Computed values

Compound  Space group  Case  Theory  GGA-RPBE energy gap [eV]
CuPtMg4  I422  compare: mixture  RPBE  0.00
TiGeO4  I41md  compare: mixture  RPBE  1.41
LiCa2Si2  C2/m  compare: mixture  RPBE  0.00